According to PBEsol, a fluorine dopant on a sulfur site in ordered Ti2CS0.5Se0.5 [P-6m2, #187] (substitution level 1/4) has a density of states within about 0.4 eV of the Fermi energy of 0.381 states/eV per atom.